Calculated properties

compound & symmetry & system & method & ¹³C isotropic hyperfine parameter a$_{iso}$ [MHz] & dipolar ¹³C hyperfine coupling constant T (A∥ = a$_{iso}$ + 2T) [MHz] & local spin population from Voronoi analysis [electrons] \\
\hline
4H-SiC & P6$_{3}$mc & (F$_\text{C}$–Vac$_\text{Si}$) defect complex, 4H polytype, charge -2, spin 1/2, on the hexagonal site of Si and the quasi-cubic site of C, about C1 symmetry, nucleus: C with 3 Si at 1.79 to 1.80 Å, 3.38 Å from the atom with the most spin & DD-PBE0 on HSE06 geometries & 20.8 & 5.18 & 0.056 \\